Computed values

compound; symmetry; method; theoretical Eg^dir − Eg (DD-RSH-CAM) [eV]
InGa2As3; Cc, no. 9; DD-RSH-CAM with spin-orbit coupling; 0.00
Ra2Y2O5; Pbam, no. 55; DD-RSH-CAM with spin-orbit coupling; 0.29
cubic zinc monosulfide; -; DD-RSH-CAM with spin-orbit coupling; 0.00
YAlTeO6; P-31c, no. 163; DD-RSH-CAM with spin-orbit coupling; 0.15
diniobium pentoxide (Nb2O5); C2, no. 5; DD-RSH-CAM with spin-orbit coupling; 0.61
Cu2ZrSeS2; C2/m, no. 12; DD-RSH-CAM with spin-orbit coupling; 0.28
LaTiSbO6; P312, no. 149; DD-RSH-CAM with spin-orbit coupling; 0.19
Ca4Bi2O9; P-3c1, no. 165; DD-RSH-CAM with spin-orbit coupling; 0.00